DFT results

* Sr2Rh2Zn (space group Immm), (011) surface: DFT (r2SCAN) workfunction 2.7 eV
* α-NaFeO2-type potassium bismuth sulfide, neutral V_{Bi} defect, Bi-rich chemical potentials: DFT (r2SCAN) defect formation energy 3.9 eV
* TaGe2 (space group P6222): DFT (r2SCAN) bulk modulus B_0 164 GPa
* orthorhombic NaAgGe (space group No. 44): DFT (r2SCAN) ρ_calc 5.48 g cm⁻³, ΔE vs. competing phases 30 meV/atom, cohesive energy of the solid 2.72 eV/atom, DOS(E_F) 0.25 per eV per atom
* tetragonal MnPt5Ga (space group No. 123): DFT (r2SCAN) bulk modulus B_0 196 GPa
* pyrochlore Y2Ge2O7 (space group Fd-3m): py-sc-fermi, on r2SCAN's energies with HSE06's band edges E_F − E_V at 700 K 1.47 eV, log₁₀(p/cm⁻³) at 700 K 10.9
* (111) orthorhombic TaIrSi surface (space group No. 62): DFT (r2SCAN) workfunction 4.6 eV
* (010) monoclinic Cd3O2S surface (space group No. 9): DFT (r2SCAN) surface energy 0.6 J/m2
* cubic lead lutetium tantalate: hybrid DFT (HSE06) V/N 14 Å³ per atom
* (021) orthorhombic YAlC surface (space group No. 63): vdW-DF3-opt2 workfunction 3.1 eV
* tetragonal CuIn3Sb2Te2 (space group No. 115): DFT (PBEsol) bulk modulus B_0 46 GPa
* monoclinic MnPtSb6 (space group No. 12), neutral V_{Pt} defect: DFT (r2SCAN) vacancy-induced change in total magnetic moment 0.13 Bohr magnetons
* triclinic LaBi7Ti16O44 (space group No. 1): r2SCANh calculated energy gap 3.4 eV
* monoclinic LuWO4 (space group No. 13): hybrid DFT (HSE06) V/N 12 Å³ per atom
* (H3O)MgZr2(HSO4)(SO4)5·3H2O (space group P1): hybrid DFT (HSE06) calculated energy gap 5.8 eV
* monoclinic AuRuTe4 (space group No. 10): DFT (r2SCAN) modulus of rigidity 25 GPa, modulus of elasticity 61 GPa
* orthorhombic Ti4BN2 (space group No. 63), dilute-limit Mg incorporation: DFT (r2SCAN) heat of solution of magnesium on the titanium sublattice 1.60 eV, E_sol(Mg_Ti) at the solubility limit 1.60 eV, ΔV per Mg-for-Ti substitution 1.6 Å³
* cubic Sm3BiO6 (space group No. 206): DFT (r2SCAN) heat of formation -3.1 eV/atom
* (110) tetragonal Co2TiSn surface (space group No. 123): DFT (r2SCAN) surface energy 1.3 J/m2
* NaPd6Si4 (space group P-6m2): DFT (r2SCAN) heat of formation -0.6 eV/atom
* (10-17) rhombohedral Lu2GeTe surface (space group No. 166): r2SCAN+rVV10 surface energy 1.0 J/m2
* Zn16Si16Sb31As (space group C2): HSEsol calculated energy gap 1.1 eV
* rhombohedral Dy2AuZn16 (space group No. 160): DFT (r2SCAN) ρ_calc 8.82 g cm⁻³, ΔE vs. competing phases -3 meV/atom, DOS(E_F) 0.26 per eV per atom
* orthorhombic gallium monoxide (space group No. 44): hybrid DFT (HSE06) calculated lowest direct bandgap 2.84 eV, calculated SOC-corrected band gap 2.82 eV